Simulation summary

Compound & Functional & Remark & Antiphase domain boundary energy [J/m²] \\
\hline
planar fault in OsAl (CsCl prototype, starting configuration 1/2[1 -1 1](2 3 1) APB, resulting shift ≈ [0.65 -0.62 0.57]) & RPBE & not checked against measurements; it slid to another displacement vector as it relaxed & 0.428 \\